compound; space group; system; functional; remark; result
acac transfer from adsorbed Al(acac)(CH3) to the Al/Co-terminated CoAl(110) surface to leave adsorbed Al(CH3); -; acac: acetylacetonate; rev-vdW-DF2; "this method missed its lab check; the program warned about an electronic state; the saddle has no imaginary mode on a rigid slab; DFT didn't follow the whole path"; activation barrier from the adsorbed reactant 0.83 eV
CH adsorbed on Ni/Si-terminated NiSi(111); -; slab cell with a surface area of 1.16 nm²; r2SCAN+rVV10//rev-vdW-DF2; "not checked against measurements; the surface itself rearranges"; "mean formation energy per adsorbate (6.9 per nm², against CH4(g) and H2(g)) 1.25 eV; mean formation energy per adsorbate (10.4 per nm², against CH4(g) and H2(g)) 1.37 eV; mean formation energy per adsorbate (11.2 per nm², against CH4(g) and H2(g)) 1.46 eV; mean formation energy per adsorbate (12.1 per nm², against CH4(g) and H2(g)) 1.60 eV"
rutile MgF2; P42/mnm; As on F's site; r²SCAN; this charge state isn't settled; "distance from the As atom to its nearest neighbour, F (charge +1) 1.96 Å; displacement of the As atom from the lattice site (charge +1) 0.80 Å; distance from the As atom to its nearest neighbour, Mg (charge -1) 2.37 Å; displacement of the As atom from the lattice site (charge -1) 0.98 Å; distance from the As atom to its nearest neighbour, Mg (charge -2) 2.35 Å; displacement of the As atom from the lattice site (charge -2) 1.15 Å"
α-cristobalite SiO2(101) surface with a single-silanol density of 4.9 nm⁻²; -; "reaction Hf-O-H* + SiH3(NiPr2) → Hf-O-SiH3* + HNiPr2 (next cycle's ligand exchange; following O-H* + HfCl4 → O-HfCl3* + HCl and then O-HfCl3* + H2O → O-HfCl2(OH)* + HCl and then O-HfCl2(OH)* + H2O → O-HfCl(OH)2* + HCl and then O-HfCl(OH)2* + H2O → O-Hf(OH)3* + HCl; the grafted Hf is bonded to one O and one OH of the surface), in-plane supercell area 1.63 nm²"; transition-state theory on HSE06-D3(BJ)//r2SCAN+rVV10; r2SCAN+rVV10 missed its lab check on barriers; "log10 of the rate constant of crossing the barrier in s⁻¹ (from the adsorbed state, 100 °C) 7.6; log10 of the rate constant of crossing the barrier in s⁻¹ (from the adsorbed state, 200 °C) 8.6; log10 of the rate constant of crossing the barrier in s⁻¹ (from the adsorbed state, 300 °C) 9.1; log10 of the rate constant of crossing the barrier in s⁻¹ (from the adsorbed state, 400 °C) 9.5"
HfSiO4 (amorphous); -; reaction Si-O + H2 → Si-H + H-O of one molecule with one Si-O bond, at one 1.65 Å bond picked as typical, with the attacked Si bonded to 4 O, and the leaving O to 1 Si and 2 Hf at angles of 95° and 127° to the bond, before the molecule comes; r2SCAN+rVV10; a learned potential made the glass; "Bader charge of the attacked Si 3.23 e; Bader charge of the leaving O -1.50 e"
stack of monoclinic HfO2(001) between TaC(001) electrodes; -; interface ID: 1; LAK; "one small model of the interface; the same calculation in HSE06 failed its lab check"; electron barrier from the Fermi level to the oxide's CBM 0.63 eV
COOH* fragmentation step giving CO* + OH* on a NiAl(110) slab with an Al/Ni mixed termination; -; -; r2SCAN+rVV10//rev-vdW-DF2; not checked against measurements; reaction energy (each species adsorbed separately) -0.65 eV
NH3 adsorbed on Rh(111) with a precoverage of 3.0 CH2CHCH2 nm⁻²; -; slab cell with a surface area of 1.01 nm²; rev-vdW-DF2; -; "net Bader charge on the adsorbate 0.18 e; work function change on adsorption -0.41 eV; highest harmonic wavenumber of the adsorbate 3456 cm-1"
N2H4* → NH2NH* + H* on Mo(110) precovered with 8.0 O/nm²; -; slab cell with a surface area of 1.12 nm²; harmonic transition-state theory on optB88-vdW//rev-vdW-DF2; "the same calculation in rev-vdW-DF2 missed its lab check on clean surfaces' barriers; the barrier may be too high, as the path starts above the reactants' lowest state; any barrier to entering the layer is left out"; log10 of the reaction probability per collision from the gas (300 °C, if the layer doesn't block it) 0.0
P_Ni at the NiAl(110)//Ru(0001) CSL interface; -; replacing nickel 0.5 Å away from the interface, one solute atom every 0.93 nm², ruthenium strained -0.2% and -2.2% to fit a 8:15 ratio of surface cells at 30° rotation; r²SCAN; "not checked against measurements; an idealized interface, with no sites tried inside the Ru; the solute relaxes over 1 Å off that site"; segregation energy from a substitutional site in bulk NiAl (negative if bound) -1.72 eV
hydroxylated α-Al2O3(0001), with 15.3 bridging OH per nm²; -; "band of the bend of OH bonded to Hf (mixed with the bend of OH bonded to two Al; one mode per cell) at the reacting site after the step O-HfCl3* + H2O → O-HfCl2(OH)* + HCl (earlier: HfCl4 binds at O-H and loses Cl as HCl), 1.4 nm² cell"; rev-vdW-DF2; "such values missed their lab check in r2SCAN+rVV10; the product may have lower forms; less sure, as it couples to atoms that were held"; harmonic wavenumber 487 cm-1
one layer of GaTe, isostructural with monolayer GaSe, placed on one polar layer of α-In2Se3; -; 1×1 on 1×1 cells, the polar layer strained to fit, the polar layer's dipole away from GaSe-type GaTe, which lies on its sixfold side; rev-vdW-DF2; not checked against measurements; "valence band edge of GaSe-type GaTe relative to the vacuum below the polar layer -4.636 eV; conduction band edge of GaSe-type GaTe relative to the vacuum below the polar layer -3.184 eV"